First-principles data

We ran r2SCAN meta-GGA on tetragonal ZnPdSc$_{2}$ (No. 123) and found that its electrons per atom (filled shells, Sc 3d) is 1.9, its band centre from the Fermi level (filled shells, Sc 3d) is -1.90 eV, its electrons per atom (filled shells, Pd 4d) is 9.3, its band centre from the Fermi level (filled shells, Pd 4d) is -3.59 eV, its electrons per atom (filled shells, Zn 3d) is 9.9 and its band centre from the Fermi level (filled shells, Zn 3d) is -7.31 eV.

We ran r2SCAN+rVV10 on triclinic C$_{17}$H$_{20}$F$_{2}$N$_{4}$O$_{3}$S (No. 1) and found that its electrons per atom (filled shells, C 2p) is 2.7, its band centre from the valence band top (filled shells, C 2p) is -5.72 eV, its electrons per atom (filled shells, H 1s) is 0.7, its band centre from the valence band top (filled shells, H 1s) is -6.13 eV, its electrons per atom (filled shells, O 2p) is 4.6 and its band centre from the valence band top (filled shells, O 2p) is -4.58 eV.